First-principles data

With r2SCAN+rVV10, we obtain for a film of PbS(100) on AgBr(100) a work of separation of 0.743 J/m², a shortest distance across of 2.64 Å and an interface dipole of -1.09 eV.
Calculations on Pnma NiSi(001) on R-3m Ge4As2Te7(0001) with r2SCAN+rVV10 (remark: this method failed a lab check: work of separation) yield a work of separation of 0.886 J/m².